Simulation summary

At the r²SCAN on HSE06 geometries level, the Zn–Ca complex (Zn(Al)–Ca(Al)) in wurtzite aluminum nitride (space group P63mc) (charge +1, spin 3/2, about Cs symmetry, nucleus: Al with 4 N at 1.86 to 1.90 Å, 1.9 Å from the atom with the most spin, mean of 2 alike, the lower in isotropic coupling's size of 2 such) (remark: a state with opposed spins is lower; the ground state is unsure; the isotropic part lacks core polarization) shows an isotropic ²⁷Al hyperfine coupling a of -8.49 MHz and an axial ²⁷Al hyperfine coupling b (A∥ = a + 2b) of 0.22 MHz.
According to r²SCAN on HSE06 geometries, C on O's site next to Cl on O's site in alpha-Al2O3 (space group R-3c) (charge 0, spin 1/2, about C1 symmetry, nucleus: Al with 5 O at 1.86 to 2.08 Å and 1 C at 1.90 Å, 1.9 Å from the atom with the most spin) (remark: the isotropic part lacks core polarization) has an isotropic ²⁷Al hyperfine coupling a of -21.1 MHz and an axial ²⁷Al hyperfine coupling b (A∥ = a + 2b) of 3.60 MHz.